DFT results

According to DFT (r2SCAN), Nd1 Ni2 Sr1 in R3m, No. 160 has a density of 5.42 g cm⁻³, a ΔE vs. competing phases of 38 meV atom⁻¹ and a DOS(E$_{F}$) of 0.70 per eV per atom.

According to r²SCAN+rVV10, Ag1 Cl6 K1 Th1 in P$\bar{6}$, No. 174 has a density of 4.46 g cm⁻³ and a cohesive energy of the solid of 4.14 eV atom⁻¹.

At the r²SCAN+rVV10 level, Ag2 Ge1 Ni3 in P$\bar{3}$, No. 147 shows a density of 9.73 g cm⁻³, a ΔE vs. competing phases of 138 meV atom⁻¹, a cohesive energy of the solid of 4.23 eV atom⁻¹ and a DOS(E$_{F}$) of 0.64 per eV per atom.

At the DFT (r2SCAN) level, LaRu2B2 in Fddd shows a density of 7.97 g cm⁻³, a ΔE vs. competing phases of -64 meV atom⁻¹, a cohesive energy of the solid of 6.37 eV atom⁻¹ and a DOS(E$_{F}$) of 0.38 per eV per atom.

At the DFT (r2SCAN) level, CaFe2O4-type BaGd$_{2}$O$_{4}$ shows a density of 7.58 g cm⁻³, a ΔE vs. competing phases of -32 meV atom⁻¹ and a cohesive energy of the solid of 6.54 eV atom⁻¹.

At the r²SCAN+rVV10 level, Cd3 Cl8 Tl2 in R$\bar{3}$m, No. 166 shows a density of 4.50 g cm⁻³, a ΔE vs. competing phases of 43 meV atom⁻¹ and a cohesive energy of the solid of 2.82 eV atom⁻¹.

At the DFT (r2SCAN) level, Ca1 Cu3 Si3 Y2 in P3m1, No. 156 shows a density of 4.75 g cm⁻³, a ΔE vs. competing phases of 10 meV atom⁻¹, a cohesive energy of the solid of 4.64 eV atom⁻¹ and a DOS(E$_{F}$) of 0.32 per eV per atom.

At the vdW-DF3-opt2 level, Br2 La2 Te1 in R$\bar{3}$m, No. 166 shows a density of 5.57 g cm⁻³, a ΔE vs. competing phases of 31 meV atom⁻¹ and a DOS(E$_{F}$) of 0.51 per eV per atom.

According to r²SCAN+rVV10, seligmannite (PbCuAsS$_{3}$) has a density of 5.43 g cm⁻³, a ΔE vs. competing phases of 12 meV atom⁻¹ and a cohesive energy of the solid of 3.64 eV atom⁻¹. Measurements on PbCuAsS3 (Pmn21) find a density of 5.44 g/cm³ (seligmannite, specific gravity of analysed natural crystal, minor Sb, Zn, Ag, Fe).

According to DFT (r2SCAN), Al3 C3 Mg1 in P6$_{3}$/mmc, No. 194 has a density of 2.92 g cm⁻³, a ΔE vs. competing phases of 135 meV atom⁻¹, a cohesive energy of the solid of 5.10 eV atom⁻¹ and a DOS(E$_{F}$) of 0.28 per eV per atom.

At the DFT (r2SCAN) level, Ca3 Ge4 Mg4 in Immm, No. 71 shows a density of 3.43 g cm⁻³, a ΔE vs. competing phases of 19 meV atom⁻¹, a cohesive energy of the solid of 3.18 eV atom⁻¹ and a DOS(E$_{F}$) of 0.11 per eV per atom.

At the DFT (r2SCAN) level, Sr2TaSbO6 in R3 shows a density of 6.02 g cm⁻³, a ΔE vs. competing phases of 127 meV atom⁻¹ and a cohesive energy of the solid of 5.86 eV atom⁻¹.

According to r²SCAN+rVV10, As1 Hf1 Te1 in Immm, No. 71 has a density of 9.51 g cm⁻³, a ΔE vs. competing phases of 1 meV atom⁻¹, a cohesive energy of the solid of 5.02 eV atom⁻¹ and a DOS(E$_{F}$) of 0.12 per eV per atom.

According to DFT (r2SCAN), Ba3 Cu2 Li3 P2 in R3m, No. 160 has a density of 4.15 g cm⁻³, a ΔE vs. competing phases of 48 meV atom⁻¹, a cohesive energy of the solid of 3.17 eV atom⁻¹ and a DOS(E$_{F}$) of 0.20 per eV per atom.

According to rev-vdW-DF2, HgIBr in Pmmn has a density of 6.12 g cm⁻³ and a ΔE vs. competing phases of 17 meV atom⁻¹.

According to DFT (r2SCAN), Ga1 S3 Y4 in I4/mmm, No. 139 has a density of 4.84 g cm⁻³, a ΔE vs. competing phases of -9 meV atom⁻¹, a cohesive energy of the solid of 5.45 eV atom⁻¹ and a DOS(E$_{F}$) of 0.23 per eV per atom.

According to r²SCAN+rVV10, BaRh2B2 in I4/mmm has a density of 7.02 g cm⁻³, a ΔE vs. competing phases of -43 meV atom⁻¹, a cohesive energy of the solid of 5.86 eV atom⁻¹ and a DOS(E$_{F}$) of 0.22 per eV per atom.

According to DFT (r2SCAN), CsCaHfF7 in Cmcm has a density of 4.78 g cm⁻³, a ΔE vs. competing phases of -8 meV atom⁻¹ and a cohesive energy of the solid of 5.52 eV atom⁻¹.

At the DFT (r2SCAN) level, YNi2Cu3 in P6/mmm shows a density of 7.91 g cm⁻³, a ΔE vs. competing phases of -2 meV atom⁻¹, a cohesive energy of the solid of 4.43 eV atom⁻¹ and a DOS(E$_{F}$) of 0.35 per eV per atom.

At the DFT (r2SCAN) level, Gd1 Ge2 Ni2 in I4/mmm, No. 139 shows a density of 8.65 g cm⁻³, a cohesive energy of the solid of 4.91 eV atom⁻¹ and a DOS(E$_{F}$) of 0.66 per eV per atom.

According to DFT (r2SCAN), Dy1 Ni1 Si1 in Pnma, No. 62 has a density of 8.22 g cm⁻³, a ΔE vs. competing phases of -22 meV atom⁻¹ and a DOS(E$_{F}$) of 0.57 per eV per atom.

According to DFT-PBEsol, P1 Tc1 Zr1 in P$\bar{6}$2m, No. 189 has a density of 8.06 g cm⁻³ and a DOS(E$_{F}$) of 0.62 per eV per atom.

At the DFT (r2SCAN) level, ordered Ba$_{0.5}$Ca$_{0.5}$F$_{2}$ in R$\bar{3}$m, No. 166 shows a density of 4.24 g cm⁻³, a ΔE vs. competing phases of 61 meV atom⁻¹ and a cohesive energy of the solid of 5.43 eV atom⁻¹.

At the DFT (r2SCAN) level, Heusler Ru$_{2}$VSi shows a density of 9.10 g cm⁻³, a ΔE vs. competing phases of -76 meV atom⁻¹, a cohesive energy of the solid of 6.13 eV atom⁻¹ and a DOS(E$_{F}$) of 0.51 per eV per atom.

At the DFT (r2SCAN) level, IrB3S3 in Cm shows a density of 6.24 g cm⁻³, a ΔE vs. competing phases of 79 meV atom⁻¹ and a cohesive energy of the solid of 5.30 eV atom⁻¹.

According to DFT (r2SCAN), Ga1 Pt1 Si1 in P4/nmm, No. 129 has a density of 9.74 g cm⁻³, a ΔE vs. competing phases of -17 meV atom⁻¹, a cohesive energy of the solid of 4.97 eV atom⁻¹ and a DOS(E$_{F}$) of 0.31 per eV per atom.

According to DFT-PBEsol, Ge4 Mg2 O18 Te1 Zn5 in P3, No. 143 has a density of 5.90 g cm⁻³.

At the r²SCAN+rVV10 level, Br6 K2 Pt1 in P4/mnc, No. 128 shows a density of 4.71 g cm⁻³, a ΔE vs. competing phases of -93 meV atom⁻¹ and a cohesive energy of the solid of 3.02 eV atom⁻¹. In experiments on Br6 K2 Pt1 (Fm-3m), the density is 4.66 g/cm³.

At the DFT (r2SCAN) level, La1 Na1 S2 in Cmmm, No. 65 shows a density of 3.70 g cm⁻³ and a cohesive energy of the solid of 4.84 eV atom⁻¹.

At the DFT (r2SCAN) level, Ba1 O3 Po1 in Pnma, No. 62 shows a density of 6.62 g cm⁻³, a ΔE vs. competing phases of 50 meV atom⁻¹ and a cohesive energy of the solid of 4.45 eV atom⁻¹.

At the DFT (r2SCAN) level, Al4 Pr1 Sm1 Th1 in Imm2, No. 44 shows a density of 5.75 g cm⁻³, a ΔE vs. competing phases of 47 meV atom⁻¹ and a DOS(E$_{F}$) of 0.50 per eV per atom.

At the DFT (r2SCAN) level, Eu2 H2 S1 in P$\bar{3}$m1, No. 164 shows a density of 5.93 g cm⁻³, a ΔE vs. competing phases of 20 meV atom⁻¹, a cohesive energy of the solid of 3.77 eV atom⁻¹ and a DOS(E$_{F}$) of 0.54 per eV per atom.